Relaxed structures from a DFT study of an adatom of Si on free-standing monolayer phosphorene

They can include metastable forms and reference structures, such as a clean host or a free molecule. Learned potentials proposed many of the starting structures, and made any amorphous part.

A slab (P144Si, charge +1, net moment 1 μB), relaxed in rev-vdW-DF2:
145
Lattice="19.8523 0 0 0 27.2467 0 0 0 18" pbc="T T F"
P 19.848 26.848 7.131
P 1.669 25.402 7.169
P 18.203 25.36 7.331
P 3.337 26.887 7.309
P 1.698 2.732 7.393
P 4.988 2.695 7.418
P 8.305 2.676 7.439
P 3.358 4.221 7.427
P 18.145 20.736 7.427
P 19.805 22.227 7.372
P 13.211 22.29 7.448
P 16.523 22.268 7.431
P 14.884 25.339 7.372
P 4.982 25.375 7.355
P 8.285 25.361 7.411
P 11.584 25.354 7.41
P 16.537 26.844 7.352
P 6.644 26.872 7.369
P 9.939 26.858 7.409
P 13.24 26.85 7.406
P 14.922 2.634 7.497
P 18.245 2.648 7.49
P 11.613 2.657 7.465
P 13.278 4.14 7.506
P 16.579 4.122 7.522
P 0.008 4.183 7.464
P 6.654 4.178 7.461
P 9.966 4.163 7.48
P 1.668 7.217 7.537
P 4.985 7.216 7.532
P 8.292 7.203 7.538
P 0.008 8.704 7.55
P 3.327 8.707 7.544
P 16.521 17.76 7.543
P 1.664 20.803 7.488
P 8.231 20.835 7.518
P 11.545 20.808 7.492
P 14.855 20.781 7.47
P 6.59 22.347 7.511
P 9.899 22.315 7.476
P 3.256 22.36 7.54
P 11.603 7.194 7.551
P 14.91 7.195 7.558
P 18.208 7.208 7.553
P 6.643 8.705 7.55
P 9.95 8.691 7.559
P 13.255 8.687 7.566
P 16.553 8.697 7.563
P 1.657 11.744 7.576
P 4.968 11.744 7.578
P 8.276 11.743 7.581
P 11.58 11.742 7.582
P 14.886 11.744 7.582
P 18.197 11.744 7.579
P 0 13.236 7.578
P 3.313 13.236 7.581
P 6.622 13.237 7.585
P 9.927 13.238 7.583
P 13.231 13.237 7.583
P 16.54 13.236 7.579
P 1.652 16.277 7.561
P 4.955 16.285 7.575
P 8.25 16.297 7.575
P 11.556 16.286 7.567
P 14.864 16.27 7.558
P 18.184 16.273 7.551
P 3.301 17.775 7.568
P 6.596 17.791 7.572
P 9.905 17.786 7.563
P 13.216 17.774 7.55
P 19.843 17.763 7.551
P 4.917 20.879 7.556
P 0.108 0.383 9.25
P 1.51 24.631 9.289
P 16.562 0.276 9.506
P 3.312 0.355 9.462
P 6.633 0.376 9.505
P 9.938 0.366 9.544
P 1.72 1.909 9.499
P 4.973 1.859 9.527
P 19.801 23.034 9.47
P 16.544 23.1 9.542
P 11.585 24.605 9.547
P 14.897 24.59 9.508
P 18.257 24.636 9.486
P 4.966 24.719 9.522
P 13.248 0.33 9.553
P 11.606 1.846 9.577
P 14.925 1.803 9.603
P 18.229 1.762 9.602
P 8.288 1.867 9.551
P 0.029 4.91 9.606
P 3.334 4.912 9.581
P 6.638 4.899 9.607
P 9.948 4.891 9.623
P 13.261 4.887 9.643
P 1.68 6.405 9.646
P 4.99 6.402 9.644
P 1.625 20.068 9.629
P 11.563 20.082 9.636
P 14.872 20.072 9.619
P 18.176 20.063 9.586
P 9.913 23.128 9.587
P 13.237 23.105 9.559
P 6.589 23.179 9.613
P 8.274 24.645 9.561
P 16.576 4.894 9.65
P 8.295 6.39 9.651
P 11.605 6.383 9.665
P 14.914 6.383 9.673
P 18.223 6.398 9.666
P 0.008 9.463 9.681
P 3.319 9.46 9.678
P 6.63 9.457 9.684
P 9.937 9.454 9.691
P 13.245 9.458 9.695
P 16.551 9.465 9.692
P 1.664 10.955 9.696
P 4.974 10.952 9.697
P 8.284 10.951 9.702
P 11.588 10.951 9.703
P 14.895 10.958 9.705
P 18.205 10.958 9.7
P 3.304 14.017 9.705
P 6.614 14.018 9.709
P 9.917 14.025 9.706
P 13.223 14.022 9.706
P 16.535 14.023 9.7
P 19.845 14.02 9.699
P 1.648 15.512 9.689
P 4.958 15.511 9.701
P 8.262 15.519 9.703
P 11.57 15.521 9.697
P 14.878 15.516 9.691
P 18.191 15.516 9.684
P 3.286 18.584 9.684
P 6.592 18.599 9.688
P 9.903 18.594 9.677
P 13.214 18.581 9.664
P 16.521 18.571 9.655
P 19.829 18.57 9.661
P 4.931 20.09 9.679
P 8.248 20.093 9.657
P 3.273 23.268 9.652
Si 0.437 25.994 10.869

A slab (P144Si), relaxed in rev-vdW-DF2:
145
Lattice="19.8523 0 0 0 27.2467 0 0 0 18" pbc="T T F"
P 18.281 25.274 7.186
P 0.1 26.738 7.277
P 16.535 4.309 7.436
P 1.737 20.765 7.45
P 0.076 22.25 7.441
P 1.769 25.252 7.373
P 14.921 25.3 7.447
P 11.551 2.754 7.509
P 14.799 2.928 7.498
P 13.096 4.365 7.469
P 8.194 7.21 7.542
P 11.485 7.275 7.486
P 14.82 7.255 7.524
P 9.814 8.749 7.504
P 16.526 8.698 7.522
P 13.163 8.757 7.477
P 1.64 11.736 7.522
P 4.933 11.738 7.511
P 11.547 11.75 7.482
P 14.871 11.742 7.486
P 18.186 11.736 7.507
P 8.234 11.751 7.498
P 3.288 13.235 7.506
P 6.582 13.241 7.499
P 9.894 13.244 7.483
P 13.214 13.235 7.477
P 16.533 13.231 7.485
P 19.841 13.229 7.501
P 1.676 16.273 7.479
P 4.986 16.275 7.484
P 8.288 16.273 7.481
P 11.6 16.279 7.479
P 14.905 16.273 7.476
P 18.215 16.274 7.475
P 0.022 17.764 7.48
P 3.334 17.766 7.482
P 6.641 17.771 7.482
P 9.944 17.767 7.483
P 13.258 17.772 7.482
P 16.56 17.766 7.483
P 5.039 20.795 7.479
P 8.345 20.81 7.481
P 11.626 20.789 7.475
P 14.943 20.826 7.494
P 18.241 20.787 7.455
P 3.381 22.279 7.46
P 6.689 22.297 7.472
P 9.997 22.309 7.477
P 13.269 22.298 7.492
P 16.609 22.31 7.503
P 5.075 25.341 7.468
P 8.378 25.388 7.506
P 3.385 26.8 7.473
P 6.704 26.865 7.521
P 10.019 26.903 7.549
P 13.388 26.921 7.545
P 4.878 2.607 7.649
P 8.223 2.667 7.591
P 6.522 4.118 7.622
P 9.847 4.19 7.558
P 1.584 7.143 7.632
P 4.889 7.156 7.612
P 18.181 7.197 7.605
P 3.235 8.637 7.592
P 6.522 8.673 7.556
P 19.833 8.684 7.573
P 11.705 25.45 7.562
P 16.64 26.722 7.598
P 3.172 4.058 7.721
P 1.538 2.534 7.827
P 17.909 2.577 7.907
P 19.67 3.959 7.889
P 19.657 0.433 9.285
P 18.352 24.506 9.309
P 1.729 24.568 9.519
P 11.67 1.939 9.626
P 13.12 5.061 9.62
P 16.434 5.055 9.562
P 11.476 6.548 9.621
P 9.867 9.511 9.63
P 13.182 9.505 9.608
P 16.503 9.496 9.635
P 4.917 10.983 9.646
P 8.216 11.002 9.631
P 11.53 10.999 9.613
P 14.849 10.988 9.616
P 18.161 10.987 9.641
P -0.001 14.02 9.62
P 3.308 14.025 9.626
P 6.61 14.019 9.622
P 9.922 14.015 9.609
P 13.231 14.007 9.603
P 16.542 14.012 9.608
P 1.654 15.514 9.61
P 4.964 15.518 9.615
P 8.27 15.509 9.61
P 11.583 15.504 9.605
P 14.887 15.5 9.602
P 18.196 15.508 9.603
P 0.039 18.538 9.603
P 3.355 18.536 9.609
P 6.664 18.542 9.609
P 9.962 18.533 9.612
P 13.273 18.544 9.61
P 16.58 18.539 9.608
P 1.7 20.026 9.585
P 5.01 20.034 9.608
P 8.319 20.036 9.61
P 11.615 20.03 9.605
P 14.931 20.036 9.612
P 18.239 20.03 9.584
P 0.124 23.018 9.568
P 13.285 23.044 9.62
P 3.388 23.074 9.583
P 6.704 23.07 9.595
P 10.011 23.092 9.606
P 16.614 23.109 9.633
P 5.05 24.557 9.59
P 8.352 24.574 9.616
P 14.918 24.567 9.575
P 3.38 0.161 9.652
P 6.687 0.332 9.671
P 10.023 0.425 9.668
P 13.47 0.567 9.657
P 4.954 1.745 9.737
P 8.307 1.873 9.704
P 14.799 2.414 9.677
P 6.563 4.925 9.734
P 9.878 4.994 9.675
P 4.894 6.404 9.748
P 8.195 6.446 9.676
P 14.786 6.543 9.654
P 3.265 9.49 9.691
P 6.571 9.496 9.665
P 19.821 9.503 9.678
P 1.624 10.994 9.66
P 11.669 24.584 9.66
P 3.233 4.907 9.811
P 1.579 6.409 9.782
P 18.123 6.488 9.752
P 16.626 27.036 9.828
P 1.638 1.539 9.857
P 19.743 4.944 9.908
P 17.01 1.966 9.97
Si 18.6 26.279 10.814

A slab (P144Si, charge -2), relaxed in r2SCAN+rVV10:
145
Lattice="19.7268 0 0 0 27.5215 0 0 0 18" pbc="T T F"
P 0.02 27.121 7.196
P 1.7 2.777 7.346
P 4.965 2.76 7.349
P 3.34 4.252 7.346
P 14.716 20.916 7.299
P 16.358 22.428 7.344
P 13.124 22.451 7.325
P 1.667 25.682 7.259
P 6.606 27.142 7.341
P 8.255 2.728 7.369
P 11.549 2.712 7.395
P 14.848 2.691 7.421
P 18.126 2.726 7.392
P 0.023 4.209 7.373
P 6.62 4.213 7.368
P 9.908 4.187 7.385
P 13.205 4.166 7.403
P 16.475 4.183 7.418
P 1.659 7.305 7.388
P 4.95 7.312 7.385
P 8.233 7.304 7.392
P 11.528 7.301 7.401
P 14.823 7.289 7.408
P 18.096 7.304 7.396
P 0.012 8.768 7.392
P 3.3 8.774 7.387
P 6.592 8.779 7.391
P 9.881 8.769 7.397
P 13.178 8.76 7.403
P 16.453 8.771 7.401
P 1.638 11.886 7.395
P 4.92 11.882 7.396
P 8.202 11.881 7.401
P 11.498 11.883 7.398
P 14.794 11.884 7.4
P 18.08 11.886 7.394
P 9.847 13.347 7.401
P 13.145 13.349 7.399
P 3.279 13.353 7.398
P 6.559 13.352 7.401
P 16.436 13.355 7.397
P 19.721 13.354 7.397
P 11.459 16.439 7.395
P 1.622 16.483 7.41
P 4.893 16.477 7.415
P 8.166 16.471 7.408
P 14.769 16.458 7.39
P 18.067 16.474 7.399
P 6.529 17.949 7.417
P 9.821 17.92 7.395
P 13.106 17.91 7.387
P 16.412 17.934 7.393
P 19.706 17.948 7.413
P 3.259 17.952 7.415
P 11.452 21.023 7.368
P 18.041 21.003 7.371
P 8.153 21.065 7.396
P 9.821 22.507 7.37
P 6.524 22.551 7.416
P 19.616 22.555 7.443
P 14.835 25.611 7.392
P 4.955 25.676 7.362
P 8.239 25.658 7.361
P 11.537 25.653 7.351
P 3.316 27.147 7.354
P 9.892 27.122 7.361
P 13.202 27.102 7.382
P 16.477 27.085 7.408
P 1.584 21.14 7.463
P 4.867 21.093 7.452
P 3.244 22.586 7.473
P 18.146 25.653 7.55
P 0.146 0.461 9.273
P 6.6 0.445 9.439
P 4.956 1.905 9.448
P 14.741 20.218 9.426
P 16.457 23.237 9.385
P 13.166 23.308 9.414
P 14.854 24.705 9.447
P 11.535 24.786 9.426
P 1.539 24.87 9.363
P 3.297 0.448 9.463
P 9.89 0.414 9.461
P 13.189 0.392 9.483
P 16.483 0.375 9.493
P 18.153 1.827 9.51
P 8.255 1.899 9.46
P 11.546 1.869 9.484
P 14.84 1.867 9.514
P 1.723 2.001 9.465
P 0.038 5.01 9.491
P 3.314 5.02 9.471
P 6.6 5.016 9.477
P 9.889 5.004 9.483
P 13.182 5 9.496
P 16.478 5.009 9.517
P 1.671 6.489 9.497
P 4.957 6.484 9.488
P 8.248 6.479 9.488
P 11.536 6.467 9.494
P 14.824 6.471 9.507
P 18.121 6.475 9.504
P 0.008 9.591 9.5
P 3.287 9.588 9.497
P 6.576 9.592 9.495
P 9.869 9.591 9.493
P 13.157 9.594 9.496
P 16.45 9.596 9.501
P 1.647 11.06 9.501
P 4.928 11.056 9.499
P 8.221 11.058 9.498
P 11.511 11.062 9.493
P 14.802 11.062 9.498
P 18.094 11.061 9.497
P 3.263 14.17 9.507
P 6.547 14.172 9.504
P 9.836 14.162 9.499
P 13.131 14.172 9.493
P 16.427 14.18 9.495
P 19.712 14.177 9.503
P 1.626 15.644 9.511
P 4.902 15.641 9.513
P 8.193 15.634 9.503
P 11.478 15.634 9.492
P 14.775 15.642 9.488
P 18.07 15.648 9.498
P 13.105 18.738 9.474
P 3.236 18.783 9.522
P 6.532 18.776 9.516
P 9.819 18.76 9.485
P 16.397 18.76 9.483
P 19.689 18.771 9.517
P 4.884 20.244 9.541
P 8.181 20.236 9.491
P 11.469 20.217 9.47
P 18.038 20.234 9.485
P 1.594 20.254 9.546
P 6.566 23.405 9.501
P 9.86 23.357 9.451
P 8.236 24.846 9.463
P 4.958 24.915 9.484
P 19.677 23.348 9.562
P 3.281 23.497 9.571
P 18.279 25.065 9.724
Si 0.461 26.304 10.804

A slab (P144Si, charge -2), relaxed in rev-vdW-DF2:
145
Lattice="19.8523 0 0 0 27.2467 0 0 0 18" pbc="T T F"
P 1.656 25.394 7.142
P 19.845 26.84 7.139
P 1.732 2.743 7.274
P 8.308 2.706 7.282
P 11.626 2.666 7.325
P 5.005 2.752 7.253
P 0.022 4.169 7.334
P 6.68 4.233 7.276
P 9.982 4.174 7.316
P 3.37 4.267 7.259
P 1.674 7.221 7.35
P 4.995 7.232 7.336
P 8.302 7.228 7.342
P 3.329 8.714 7.346
P 6.65 8.726 7.347
P 18.134 20.724 7.279
P 11.522 20.815 7.334
P 14.825 20.758 7.295
P 16.498 22.239 7.271
P 19.771 22.246 7.291
P 9.878 22.322 7.339
P 13.195 22.284 7.298
P 14.885 25.347 7.277
P 18.198 25.344 7.3
P 4.954 25.396 7.293
P 8.261 25.378 7.307
P 11.578 25.369 7.297
P 16.548 26.837 7.292
P 3.304 26.89 7.296
P 6.617 26.886 7.272
P 9.925 26.863 7.293
P 13.241 26.855 7.304
P 14.944 2.628 7.371
P 18.267 2.632 7.387
P 13.3 4.136 7.353
P 16.606 4.11 7.394
P 11.614 7.212 7.36
P 14.925 7.198 7.373
P 18.215 7.211 7.367
P 0.013 8.704 7.36
P 9.964 8.711 7.361
P 13.273 8.693 7.373
P 16.565 8.702 7.374
P 1.656 11.753 7.37
P 4.964 11.752 7.372
P 8.272 11.752 7.375
P 11.583 11.752 7.376
P 14.892 11.752 7.377
P 18.199 11.753 7.372
P 0 13.243 7.373
P 3.309 13.243 7.375
P 6.616 13.244 7.379
P 9.925 13.242 7.379
P 13.236 13.243 7.379
P 16.544 13.244 7.375
P 1.641 16.29 7.375
P 4.942 16.292 7.388
P 8.233 16.3 7.386
P 11.543 16.282 7.374
P 14.857 16.269 7.361
P 18.178 16.281 7.361
P 3.291 17.783 7.385
P 6.581 17.795 7.389
P 9.892 17.781 7.376
P 13.204 17.766 7.359
P 16.512 17.763 7.354
P 19.832 17.773 7.368
P 1.629 20.821 7.353
P 4.899 20.879 7.413
P 8.204 20.853 7.37
P 3.237 22.358 7.401
P 6.56 22.361 7.385
P 0.165 0.365 9.259
P 1.485 24.631 9.265
P 9.925 0.402 9.425
P 6.606 0.451 9.393
P 4.964 1.944 9.374
P 8.283 1.911 9.411
P 1.732 1.985 9.403
P 3.349 4.944 9.425
P 6.652 4.943 9.432
P 18.156 20.047 9.446
P 19.771 23.011 9.418
P 13.22 23.085 9.424
P 16.538 23.053 9.39
P 14.896 24.546 9.402
P 11.578 24.593 9.432
P 16.566 0.293 9.45
P 3.295 0.402 9.453
P 13.247 0.355 9.453
P 18.262 1.744 9.53
P 14.93 1.823 9.494
P 11.605 1.867 9.452
P 0.045 4.932 9.479
P 9.957 4.93 9.46
P 13.272 4.915 9.489
P 16.59 4.919 9.522
P 1.691 6.432 9.483
P 5.001 6.438 9.464
P 8.309 6.431 9.469
P 11.618 6.411 9.488
P 14.927 6.406 9.507
P 18.238 6.417 9.504
P 0.013 9.476 9.503
P 3.32 9.473 9.493
P 6.634 9.477 9.492
P 9.945 9.475 9.5
P 13.252 9.477 9.51
P 16.559 9.481 9.512
P 1.666 10.966 9.507
P 4.973 10.964 9.505
P 8.288 10.968 9.508
P 11.596 10.97 9.509
P 14.903 10.971 9.514
P 18.213 10.971 9.511
P 3.294 14.017 9.517
P 6.605 14.017 9.519
P 9.911 14.018 9.515
P 13.22 14.02 9.514
P 16.535 14.024 9.512
P 19.841 14.021 9.513
P 1.642 15.511 9.515
P 4.948 15.507 9.524
P 8.256 15.51 9.52
P 11.563 15.512 9.511
P 14.874 15.511 9.503
P 18.188 15.515 9.505
P 3.267 18.574 9.524
P 6.578 18.585 9.525
P 9.887 18.579 9.505
P 13.196 18.56 9.488
P 16.504 18.553 9.483
P 19.814 18.559 9.502
P 14.852 20.048 9.451
P 1.608 20.06 9.499
P 4.915 20.072 9.541
P 8.233 20.075 9.506
P 11.548 20.061 9.478
P 9.898 23.128 9.463
P 6.573 23.173 9.506
P 3.241 23.253 9.541
P 8.256 24.641 9.459
P 18.208 24.595 9.462
P 4.938 24.704 9.455
Si 0.823 26.124 10.861
